DFT results

EtSH adsorbed on fluorinated anatase TiO2(001), with 4.7 terminal F per nm² (coverage 0.78 per nm², intact) was studied in r2SCAN+rVV10 (remark: the real surface's reconstruction is left out), where its slab deformation energy equals 0.65 eV, its ΔE_def of the adsorbate equals 0.03 eV, its adsorbate-slab interaction energy, excluding deformation energies equals -1.65 eV and its nonlocal dispersion contribution to the adsorption energy equals -0.34 eV.
Within PBEsol on r2SCAN+rVV10 geometries, a free-standing (001) slab of antipolar orthorhombic (Pbca) ZrO₂ with 6 cation layers (indexed on a 10.1 × 5.3 × 5.1 Å cell, bare, doped with 2 N for O and 1 O vacancy per 53 Å² cell, dopants in the second cation layer) (remark: the same calculation in r2SCAN+rVV10 missed its lab check; includes a lasting rearrangement of the host; includes a move of the O vacancy to the surface; the doped film is only metastable with the dopants in the middle; includes a rearrangement of a face with the dopants in the middle) is found to have a ΔE_seg referenced to the centre of the slab (negative favours segregation) of -0.426 eV per N.
Fe adatom on free-standing monolayer 2H-MoTe₂ was studied in dielectric-dependent range-separated hybrid r2SCAN (remark: a charge is only barely stable), where its highest thermodynamically stable charge state equals 1 e and its lower end of the range of stable charges equals -1 e.
Within optB88-vdW//rev-vdW-DF2, Cu(P(CH3)3)(acac) adsorbed on Al-terminated θ-CuAl2(001) precovered with 10.9 Al per nm² (1.83 nm² cell, acac: acetylacetonate) (remark: the same calculation in rev-vdW-DF2 missed its lab check on clean surfaces; the surface itself rearranges; an adsorbed state may be short-lived; it may split as it lands) is found to have an E_ads (negative if bound) of -3.22 eV.
Within rev-vdW-DF2, Pd-doped stepped Ir(211) (one dopant atom on the Ir site 4.6 Å below the surface) (remark: this method missed its lab check on pure metals) is found to have a Pd-for-Ir substitution energy vs. solid palladium and iridium of 0.43 eV.
Within ωB97M-V/C-PCM//B3LYP-D4, the aqueous cleavage of the Si-O bond of Si(OH)F2-OSiH3 (a cluster model of SiO2) by water (2 further explicit waters, in pure water, associative path) (remark: this method missed its lab check) is found to have a Gibbs free energy of the reactant complex relative to the separated reactants at 25 °C of 13.2 kJ/mol, a ΔG at 25 °C from the separated reactants to the first transition state (Si–O bond formation with hydrogen transfer) of 55.4 kJ/mol, a free energy of intermediate 1 (adduct) at 25 °C with respect to the separated reactants of 45.9 kJ/mol, a relative Gibbs energy of TS2 (hydrogen transfer, 25 °C, separated reactants as zero) of 46.1 kJ/mol, a ΔG(IM2) relative to isolated reactants (adduct, T = 25 °C) of 38.8 kJ/mol and a Gibbs free energy of TS3 (Si-O bond cleavage) relative to the separated reactants at 25 °C of 42.0 kJ/mol.
A C atom (in CH3Al; bonded to 3 H and Al) of reacted AlMe3 (split into CH3Al (on O), CH3 (on O) and CH3CuO (with CuO from the slab, with no bond to the surface)) on bare Cu2O(111) (coverage 0.81 per nm²) was studied in PBEsol ΔSCF on r2SCAN+rVV10 geometries (remark: its lab check passed, but had no case like this; another termination may be more stable; the surface is metastable, as it has a lower form; includes a rearrangement of the slab; other products may be lower), where its C 1s binding energy (referenced to the vacuum level of the adsorbate-free surface, calibrated to one measured line) equals 288.84 eV.
Within r2SCAN on HSE06 geometries, a complex of B substituting for Al and Li substituting for Al (BAl–LiAl) in 2H-AlN (charge -1, spin 1/2, about C1 symmetry, nucleus: Al with 4 N at 1.86 to 1.96 Å, 1.96 Å from the atom with the most spin) is found to have a ²⁷Al quadrupolar coupling constant of 6.48 MHz and a spin density integrated over the atom's Voronoi cell of -0.001 electrons.